First-principles data

an O vacancy with added 2 H near the interface of amorphous SiO2 on amorphous InGaZnO4 (model 2), 3.2 Å into the amorphous InGaZnO4 from interface 1
functional: hybrid DFT (HSE06)
remark: one site in one model; shallow levels aren't counted; the passivant doesn't stay bonded at the defect; the defect moves or rebonds away from this site; its depth differs with its charge
stable defect charge from VBM to CBM of amorphous InGaZnO4: 4 e